Calculated properties

formula; space group; case; theory; remark; result
tantalum; -; (110) slab, about 14 Å thick, with W for the outermost Ta; PBEsol; -; density of states within about 0.2 eV of the Fermi level 1.149 states/eV per atom
WC-type NbN; P-6m2; -; r2SCAN+rVV10; -; density of states within about 0.2 eV of the Fermi level 0.090 states/eV per atom
TaNb2Al9; Immm; (001) surface, 17.2 Å film; r²SCAN; -; density of states within about 0.2 eV of the Fermi level 0.309 states/eV per atom
Ti2CrSi6; C222; -; PBE; -; density of states within about 0.2 eV of the Fermi level 0.364 states/eV per atom
W2GeSi3; Amm2; -; PBEsol; doubtful; density of states within about 0.2 eV of the Fermi level 0.120 states/eV per atom
Ti₂TaWN₂; P4mm; (110) surface plane, 6.5 Å film; PBE; -; density of states within about 0.2 eV of the Fermi level 0.799 states/eV per atom
Fe₂Co; -; (010) slab, about 8 Å thick ({110} on the underlying cubic axes), with Cu for the outermost Fe; r²SCAN; -; "density of states within about 0.2 eV of the Fermi level 0.604 states/eV per atom; spin polarisation near the Fermi level -55.79 %; largest spin moment on one atom 2.813 μB"
InAl3; Pmmm; (110) surface, 9.6 Å film; PBEsol; doubtful; density of states within about 0.2 eV of the Fermi level 0.338 states/eV per atom
Ca₂GaSb; Amm2; (010) surface plane, 9.2 Å film; PBEsol; -; density of states within about 0.2 eV of the Fermi level 0.686 states/eV per atom
TiZr2N3; P-3m1; (10-10) surface, 5.5 Å film; PBE; -; density of states within about 0.2 eV of the Fermi level 0.572 states/eV per atom
Pd2Ni3; C2/m; (100) surface, 11.2 Å film; r²SCAN; -; "density of states within about 0.2 eV of the Fermi level 0.901 states/eV per atom; spin polarisation near the Fermi level -69.22 %; largest spin moment on one atom 1.001 μB"
BaTl₂; P6₃/mmc; (101̄1) surface plane, 8.0 Å film; vdW-DF-C09; -; density of states within about 0.2 eV of the Fermi level 0.822 states/eV per atom
PtAl; -; (001) slab, about 10 Å thick, with Ga for the outermost Al; r²SCAN; -; density of states within about 0.2 eV of the Fermi level 0.257 states/eV per atom
AgCoAl; I4mm; -; LDA; -; "density of states within about 0.2 eV of the Fermi level 0.482 states/eV per atom; mean Fermi velocity 4.275 10⁵ m/s"
vacancy-ordered double perovskite cesium hexachlorotungstate(IV); Fm3̄m; (111) surface plane, 18.3 Å film; PBE; doubtful: the average over energy may be far from the value at the Fermi level itself, and can even change the other way; density of states within about 0.2 eV of the Fermi level 1.506 states/eV per atom
Ru₂Al₃; I4/mmm; (001) surface plane, 7.1 Å film; r²SCAN; doubtful; density of states within about 0.2 eV of the Fermi level 0.212 states/eV per atom
cadmium silicon arsenide; R3m; (112̄0) surface plane, 6.2 Å film; LDA; -; density of states within about 0.2 eV of the Fermi level 0.598 states/eV per atom
NiCu2; -; (010) film, about 11 Å thick, with Ag for the outermost Cu; LDA; -; "density of states within about 0.2 eV of the Fermi level 0.730 states/eV per atom; spin polarisation near the Fermi level -11.01 %"
NbW₂Mo; Cmm2; -; PBEsol; -; "density of states within about 0.2 eV of the Fermi level 0.417 states/eV per atom; mean Fermi velocity 7.288 10⁵ m/s"
FeTi₂S₄; C2/m; (001) surface plane, 10.1 Å film; PBEsol; -; density of states within about 0.2 eV of the Fermi level 0.529 states/eV per atom
nickel(II) telluride; -; (101̄0) slab, about 14 Å thick, with Se for the outermost Te; PBEsol; -; density of states within about 0.2 eV of the Fermi level 0.628 states/eV per atom
Ni3CuSn2; P-6m2; -; PBE; -; density of states within about 0.2 eV of the Fermi level 0.479 states/eV per atom
AuCu3Sn4; C2/m; (010) surface, 10.7 Å film; LDA; -; density of states within about 0.2 eV of the Fermi level 0.400 states/eV per atom
Heusler MnCo₂Sb; -; (110) surface plane, 8.4 Å film; PBEsol; -; "density of states within about 0.2 eV of the Fermi level 0.577 states/eV per atom; spin polarisation near the Fermi level 23.48 %; largest spin moment on one atom 3.605 μB"
ordered ReSi₀.₅Ge₀.₅; P2₁; -; PBE; -; density of states within about 0.2 eV of the Fermi level 0.681 states/eV per atom
Mo₂ReS₅Se; Cm; freestanding sheet, 2 layers; optB88-vdW; -; density of states within about 0.2 eV of the Fermi level 0.463 states/eV per atom
FeB-type titanium monosilicide; -; (010) surface plane, 5.4 Å film; PBE; -; density of states within about 0.2 eV of the Fermi level 0.604 states/eV per atom
ReSSe; P-3m1; sheet, 4 layers; PBE+D3(BJ); -; density of states within about 0.2 eV of the Fermi level 0.613 states/eV per atom
hcp hafnium; P6₃/mmc; (101̄0) surface plane, 5.5 Å film; rev-vdW-DF2; -; density of states within about 0.2 eV of the Fermi level 1.509 states/eV per atom
tantalum disulfide; R3̄m; freestanding sheet, 3 layers; vdW-DF2; -; density of states within about 0.2 eV of the Fermi level 0.654 states/eV per atom
hafnium nitride; P6₃/mmc; -; r²SCAN; -; density of states within about 0.2 eV of the Fermi level 0.251 states/eV per atom
Mg; Fm-3m; (311) surface, 5.4 Å film; WC; doubtful; density of states within about 0.2 eV of the Fermi level 0.699 states/eV per atom